At the HSE06 level, NiCu3Al2 (P3m1) shows a D(E) averaged from about 0.4 eV below to about 0.4 eV above EF of 0.329 states/eV per atom.
At the r2SCAN level, Mn4Pt4Ni5 (I4/m) (remark: not the ground state) shows a D(E) averaged from about 0.4 eV below to about 0.4 eV above EF of 0.626 states/eV per atom, a spin polarisation of the electronic states near the Fermi level of -27.05 % and a maximum atom-resolved spin moment of 3.841 μ_B.
At the PBEsol level, a neutral B interstitial in Co6NiSi7 (C2/m) (28-atom cell) (remark: doubtful: the cells may differ in a second way, such as a distortion that only some of them made, so their differences needn't come from the stated change) shows a D(E) averaged from about 0.4 eV below to about 0.4 eV above EF of 0.352 states/eV per atom, a M_tot per cell of 0.000 μ_B and a maximum atom-resolved spin moment of 0.000 μ_B.
According to v2-sregTM, a neutral Fe vacancy in Mg2FeRh4Ge (P4/mmm) (32-atom cell) has a D(E) averaged from about 0.4 eV below to about 0.4 eV above EF of 0.407 states/eV per atom, a spin polarisation of the electronic states near the Fermi level of 4.34 %, a M_tot per cell of 13.29 μ_B and a maximum atom-resolved spin moment of 3.316 μ_B.